Simulation summary

r2SCAN meta-GGA gives FeRh4AgGa2 [P4/mmm] a density of states at the Fermi energy of 0.34 per eV per atom. r2SCAN meta-GGA predicts that LaN2 [C2/c] has a density of states at the Fermi energy of 0.50 per eV per atom. r2SCAN meta-GGA predicts that tetragonal CaAuIn6 [P4/mmm] has a density of states at the Fermi energy of 0.29 per eV per atom. r²SCAN+rVV10 gives monoclinic Y5SbS5 [C2/m] a density of states at the Fermi energy of 0.28 per eV per atom. r2SCAN meta-GGA predicts that orthorhombic La3Pd2Zn2Si4 [Immm] has a density of states at the Fermi energy of 0.41 per eV per atom. r2SCAN meta-GGA predicts that MoPt2Ge2Si [Pmc21] has a density of states at the Fermi energy of 0.20 per eV per atom. r2SCAN meta-GGA predicts that monoclinic Sc6SbP2S3 [C2/m] has a density of states at the Fermi energy of 0.37 per eV per atom. r2SCAN meta-GGA predicts that tetragonal BaIr2GaGe [P4/nmm] has a density of states at the Fermi energy of 0.35 per eV per atom. r2SCAN meta-GGA predicts that tetragonal La2Mn3FeGe4 [P-4m2] has a density of states at the Fermi energy of 0.34 per eV per atom. r2SCAN meta-GGA predicts that tetragonal Mn2Rh4GaAl [P4/mmm] has a density of states at the Fermi energy of 0.47 per eV per atom. r2SCAN meta-GGA gives CuCo3S8 [R-3] a density of states at the Fermi energy of 0.31 per eV per atom. r2SCAN meta-GGA predicts that AuRh5Se8 [F-43m] has a density of states at the Fermi energy of 0.44 per eV per atom.